{"formula": "Al₂Co₄WTa", "sg": "#123", "xc": "PBEsol", "remark": "doubtful", "spin polarization ratio near the Fermi energy [%]": -41.33, "magnetocrystalline anisotropy energy (positive for an easy axis) [meV/atom]": -0.052, "K_MCA (> 0 for an easy axis) [MJ/m³]": -0.668}
{"formula": "PdPt₂Fe₈Mn", "sg": "#38", "xc": "r2SCAN", "remark": "not the ground state", "spin polarization ratio near the Fermi energy [%]": -64.63, "maximum local spin moment [μ_B]": 3.856}
{"formula": "Cu₅AgNi₂", "sg": "#12", "xc": "PBEsol", "spin polarization ratio near the Fermi energy [%]": -5.52, "maximum local spin moment [μ_B]": 0.099}
{"formula": "Ni₃SrO₄", "sg": "#123", "xc": "MS1", "remark": "doubtful", "spin polarization ratio near the Fermi energy [%]": -65.54}